Simulation summary

Calculations on the etch step (*O)3Si(CH3) + HF(g) + HF(g) → (*O)3SiF + CH4(g) + HF(g) (HF replacing CH3, with a second HF as the proton's relay) on a-SiO2 surface at a coverage of 4.1 Si-CH3 nm⁻² (reacting Si initially has nearest neighbors O at 1.61, 1.64 and 1.66 Å and C at 1.84 Å and loses its bond to the one at 1.84 Å, 1.45 nm² cell) with rev-vdW-DF2//r2SCAN+rVV10 (remark: r2SCAN+rVV10 missed its lab check on barriers; a higher saddle may lie on the way; may include the release of crowding strain; one patch of a glass that a learned potential made; one site of one small amorphous model) yield an activation barrier (from the adsorbed state) of 2.33 eV, a transition-state energy (relative to the separated reactants) of 1.42 eV and a reverse barrier (from the adsorbed products) of 3.45 eV. Calculations on an O atom (bonded to 2 In and 2 Zn at 2.00 to 2.27 Å) in a-InGaZnO4 obtained at a quenching rate of 270 K ps⁻¹ (quenched, defect-free, sample ID 3) with r2SCAN with semicore states (remark: such values missed their lab check; a learned potential made the glass; the sign means little, as η is near 1) yield a quadrupole coupling C_Q of ¹⁷O of -2.22 MHz.